Calculated properties

We ran HSE06 hybrid DFT on CrN (chromium(III) nitride) [I4/m] and found that its calculated bandgap is 0.0 eV. We ran HSE06 hybrid DFT on K3Tb3ThSe8 [R-3m] (remark: 4f levels left out) and found that its calculated bandgap is 2.8 eV. When PdGaO2 [R-3m] is calculated with r2SCAN meta-GGA, the calculated bandgap is 0.0 eV. We ran HSE06 hybrid DFT on TlHg2InCl4 [P1] and found that its calculated bandgap is 1.7 eV.